First-principles data

compound	space group	method	elastic constant (C11) [GPa]	elastic constant (C12) [GPa]	elastic constant (C13) [GPa]	elastic constant (C22) [GPa]	elastic constant (C23) [GPa]	elastic constant (C33) [GPa]
C2H2Cl2N2PbS2	P212121	r2SCAN+rVV10	30.2	13.8	14.0	41.5	8.4	30.4